Computed values

wurtzite zinc oxide in P6₃mc, No. 186, As_O, net spin 1 μB at charge 0 and 0 μB at charge -1; HISS + one-dimensional multiphonon theory with HSE06 coupling (remark: other routes probably dominate; such values missed their lab check badly, and real capture can be far faster); electron-capture cross section of the 0 charge state at 300 K, direct multiphonon process 1.2e-17 cm²
3C-SiC in F-43m, interstitial N, net spin 0 μB at charge +1 and 1 μB at charge 0; DD-r2SCAN + one-dimensional multiphonon theory with HSE06 coupling (remark: the spin is unsure; a lower electronic state was found; other routes probably dominate; such values missed their lab check badly, and real capture can be far faster); electron-capture cross section of the +1 charge state at 300 K, direct multiphonon process 4.9e-23 cm²
β-gallium oxide, nearest-neighbor Hᵢ–N_O pair, on the O site with 3 Ga neighbours at a mean 1.87 Å, net spin 1 μB at charge +1 and 0 μB at charge 0, in a metastable form at charge 0; r2SCAN + one-dimensional multiphonon theory with HSE06 coupling (remark: one charge is never the lowest (negative U); the host also self-traps holes; such values missed their lab check badly, and real capture can be far faster); direct nonradiative multiphonon hole capture cross section at T = 300 K, initial charge state 0 3.7e-17 cm²
diamond cubic silicon in Fd-3m, No. 227, Cd_Si, net spin 2 μB at charge 0 and 1 μB at charge -1; HISS + one-dimensional multiphonon theory with HSE06 coupling (remark: the spin is unsure; from an extrapolated curve; such values missed their lab check badly, and real capture can be far faster); electron-capture cross section of the 0 charge state at 300 K, direct multiphonon process 4e-22 cm²
wurtzite aluminum nitride, nearest-neighbor V_N–Ge_Al pair, net spin 1 μB at charge -1 and 0 μB at charge -2, in a metastable form at charge -2; HSE06 + one-dimensional multiphonon theory (remark: one charge is never the lowest (negative U); other routes probably dominate; depends on where the coupling is taken; such values missed their lab check badly, and real capture can be far faster); electron-capture cross section of the -1 charge state at 300 K, direct multiphonon process 6.5e-20 cm²; electron-capture cross section of the -1 charge state at 150 K, direct multiphonon process 8e-21 cm²; electron-capture cross section of the -1 charge state at 450 K, direct multiphonon process 1.8e-19 cm²; Cn (300 K, direct multiphonon capture, defect charge q = -1 before capture) 1.4e-12 cm³/s; activation energy of the electron capture cross-section near 300 K, charge state -1 0.07 eV
IGZO in P2/m, No. 10, nearest-neighbor Hᵢ–N_O pair, with its cations ordered, on the O site with 2 Ga + 2 Zn neighbours at a mean 2.03 Å, net spin 1 μB at charge +1 and 0 μB at charge 0, in a metastable form at charge 0; HSE06 + one-dimensional multiphonon theory (remark: one charge is never the lowest (negative U); the pair isn't bound at some charges; near or past the s-wave limit, so it only shows fast capture; depends on where the coupling is taken; such values missed their lab check badly, and real capture can be far faster); direct nonradiative multiphonon hole capture cross section at T = 300 K, initial charge state 0 1.8e-14 cm²; direct nonradiative multiphonon hole capture cross section at T = 150 K, initial charge state 0 1.9e-14 cm²; direct nonradiative multiphonon hole capture cross section at T = 450 K, initial charge state 0 1.8e-14 cm²; hole capture coefficient Cp at 300 K by direct multiphonon capture, initial charge state 0 1.5e-07 cm³/s; activation energy of the hole capture cross section near 300 K for charge state 0 0.00 eV
antiferrodistortive strontium titanate, Tc_Ti, net spin 1 μB at charge +2 and 2 μB at charge +1; HISS + one-dimensional multiphonon theory with HSE06 coupling (remark: depends on the cell's size; may include a distortion of the host itself; from an extrapolated curve; other routes probably dominate; such values missed their lab check badly, and real capture can be far faster); electron-capture cross section of the +2 charge state at 300 K, direct multiphonon process 7.8e-20 cm²
zinc-blende Si₀.₅Ge₀.₅ in F-43m, No. 216, nearest-neighbor V_Ge–Ga_Si pair, an ordered alloy, net spin 1 μB at charge 0 and 2 μB at charge -1; r2SCAN + one-dimensional multiphonon theory with HSE06 coupling (remark: the same atoms are lower as another defect; the spin is unsure; from an extrapolated curve; other routes probably dominate; such values missed their lab check badly, and real capture can be far faster); electron-capture cross section of the 0 charge state at 300 K, direct multiphonon process 1.5e-19 cm²
wurtzite gallium nitride, nearest-neighbor Fᵢ–V_Ga pair, net spin 1 μB at charge -1 and 0 μB at charge -2; DD-r2SCAN + one-dimensional multiphonon theory with HSE06 coupling (remark: from an extrapolated curve; other routes probably dominate; such values missed their lab check badly, and real capture can be far faster); direct nonradiative multiphonon hole capture cross section at T = 300 K, initial charge state -2 3.5e-23 cm²
β-silicon nitride in P6₃/m, No. 176, nearest-neighbor P_Si–Ge_Si pair, net spin 1 μB at charge 0 and 0 μB at charge -1, in a metastable form at charge 0; HISS + one-dimensional multiphonon theory with HSE06 coupling (remark: one charge is never the lowest (negative U); it has rearranged away from the named sites; one vibration describes it poorly; near or past the s-wave limit, so it only shows fast capture; such values missed their lab check badly, and real capture can be far faster); electron-capture cross section of the 0 charge state at 300 K, direct multiphonon process 2.9e-12 cm²
2H-molybdenum disulfide, C_S, net spin 0 μB at charge 0 and 1 μB at charge -1; HISS + one-dimensional multiphonon theory with HSE06 coupling (remark: from an extrapolated curve; other routes probably dominate; such values missed their lab check badly, and real capture can be far faster); electron-capture cross section of the 0 charge state at 300 K, direct multiphonon process 6.1e-17 cm²
C-type yttrium oxide, Sn_Y, on the Y site with 6 O neighbours at a mean 2.28 Å, net spin 0 μB at charge +1 and 1 μB at charge 0; DD-r2SCAN + one-dimensional multiphonon theory with HSE06 coupling (remark: one charge is never the lowest (negative U); from an extrapolated curve; near or past the s-wave limit, so it only shows fast capture; such values missed their lab check badly, and real capture can be far faster); electron-capture cross section of the +1 charge state at 300 K, direct multiphonon process 3.6e-12 cm²
rutile tin dioxide, In_Sn, net spin 2 μB at charge +1 and 1 μB at charge 0; HSE06 + one-dimensional multiphonon theory (remark: from an extrapolated curve; such values missed their lab check badly, and real capture can be far faster); direct nonradiative multiphonon hole capture cross section at T = 300 K, initial charge state 0 2.6e-17 cm²; direct nonradiative multiphonon hole capture cross section at T = 150 K, initial charge state 0 1e-18 cm²; direct nonradiative multiphonon hole capture cross section at T = 450 K, initial charge state 0 1e-16 cm²; hole capture coefficient Cp at 300 K by direct multiphonon capture, initial charge state 0 2.6e-10 cm³/s; activation energy of the hole capture cross section near 300 K for charge state 0 0.10 eV
bixbyite indium oxide in Ia-3, No. 206, nearest-neighbor Oᵢ–Hᵢ pair, net spin 1 μB at charge +2 and 0 μB at charge +1, in a metastable form at charge +1; r2SCAN + one-dimensional multiphonon theory with HSE06 coupling (remark: the pair isn't bound at some charges; from an extrapolated curve; other routes probably dominate; such values missed their lab check badly, and real capture can be far faster); electron-capture cross section of the +2 charge state at 300 K, direct multiphonon process 1.5e-15 cm²
baddeleyite-type hafnium oxide, nearest-neighbor V_O–Ca_Hf pair, on the O site with 3 Hf neighbours at a mean 2.08 Å, net spin 0 μB at charge +2 and 1 μB at charge +1, in a metastable form at charge +1; DD-r2SCAN + one-dimensional multiphonon theory with HSE06 coupling (remark: one charge is never the lowest (negative U); from an extrapolated curve; other routes probably dominate; such values missed their lab check badly, and real capture can be far faster); electron-capture cross section of the +2 charge state at 300 K, direct multiphonon process 7e-17 cm²
zinc-blende gallium phosphide in F-43m, No. 216, Si_P, net spin 1 μB at charge 0 and 0 μB at charge -1; HISS + one-dimensional multiphonon theory with HSE06 coupling (remark: from an extrapolated curve; near or past the s-wave limit, so it only shows fast capture; such values missed their lab check badly, and real capture can be far faster); direct nonradiative multiphonon hole capture cross section at T = 300 K, initial charge state -1 9.7e-13 cm²